DFT results

We ran GLLB-SC on Sr2TeI2 (space group R-3m) and found that its mean electron effective mass is 0.64 electron masses.
When Cu3In2ScO6 (space group C2/m) is calculated with PBEsol, the mean electron effective mass is 0.63 electron masses.
When LuSbI6 (space group C2) is calculated with optB88-vdW, the mean electron effective mass is 1.03 electron masses.
When Al4C2SSe (space group I-4) is calculated with TM, the mean electron effective mass is 0.31 electron masses.
We ran HSE06 on TlHBr (space group Immm) (remark: doubtful) and found that its mean electron effective mass is 0.55 electron masses.
When MgCdSn2P4 (space group I-4) is calculated with PBEsol, the mean electron effective mass is 0.09 electron masses.
We ran r2SCAN+D3(BJ)-ATM on Ba3SrAg4Se6 (space group Cm) and found that its mean electron effective mass is 0.21 electron masses.
When NaBeAs (space group P-6m2) is calculated with r2SCAN (remark: doubtful), the mean electron effective mass is 0.39 electron masses.
When Al3P2As (space group Cm) is calculated with r2SCAN (remark: doubtful), the mean electron effective mass is 0.32 electron masses.
When TeSeO4 (space group C2221) is calculated with r2SCAN+D3(BJ)-ATM, the mean electron effective mass is 1.64 electron masses.
When Ga3AlSb3As (space group Cm) is calculated with AM05 (remark: doubtful: the gap is so narrow that the bands may be inverted), the mean electron effective mass is 0.12 electron masses.
When In2SnCl2Br2 (space group C2/m) is calculated with SCAN+rVV10, the mean electron effective mass is 0.50 electron masses.
We ran r2SCAN on K3TlBr4 (space group Pm-3m) and found that its mean electron effective mass is 0.41 electron masses.
When MgCdZn2O4 (space group Pmm2) is calculated with PBEsol, the mean electron effective mass is 0.16 electron masses.
We ran LDA on ScAl4N5 (space group I-4m2) and found that its mean electron effective mass is 0.46 electron masses.
When Cs2PtI2Br2 (space group Pmm2) is calculated with r2SCAN, the mean electron effective mass is 0.80 electron masses.
When TlZnInI2Br4 (space group C2) is calculated with r2SCAN+D3(BJ)-ATM, the mean electron effective mass is 0.86 electron masses.
When GePb2Te3 (space group P-3m1) is calculated with HSE06 (remark: doubtful), the mean electron effective mass is 0.13 electron masses.
When ScInN2 (space group R3m) is calculated with TASK, the mean electron effective mass is 0.24 electron masses.
We ran rVV10 on nickel(II) perrhenate (space group P-3m1) (remark: doubtful) and found that its mean electron effective mass is 5.66 electron masses.
We ran mTASK on BeZn3S4 (space group P-43m) and found that its mean electron effective mass is 0.40 electron masses.
When CdSc2SeTe3 (space group P1) is calculated with r2SCAN (remark: doubtful), the mean electron effective mass is 0.62 electron masses.
When HgBe3S2Se2 (space group Cmm2) is calculated with r2SCAN-L, the mean electron effective mass is 0.20 electron masses.
We ran OFR2 on CdMgZnS3 (space group Cc) and found that its mean electron effective mass is 0.20 electron masses.
When CaAgCl3 (space group P-31m) is calculated with r2SCAN, the mean electron effective mass is 0.62 electron masses.
We ran PBEsol on Rb2Zn2OSe2 (space group C2/m) and found that its mean electron effective mass is 0.21 electron masses.
When CaIn2Te4 (space group I4/m) is calculated with LDA, the mean electron effective mass is 0.24 electron masses.
We ran PBEsol on Na2AgTlBr6 (space group R3) and found that its mean electron effective mass is 0.38 electron masses.
When rock-salt barium monotelluride (space group Fm-3m) is calculated with r2SCAN, the mean electron effective mass is 0.38 electron masses.
When Ca4BiTeSBr (space group I-4m2) is calculated with BEEF-vdW (remark: doubtful), the mean electron effective mass is 0.44 electron masses.
When MgZn3Hg2S5Se (space group Cm) is calculated with MVS, the mean electron effective mass is 0.20 electron masses.
We ran PBEsol on NaAgNb6O16 (space group C2) and found that its mean electron effective mass is 1.47 electron masses.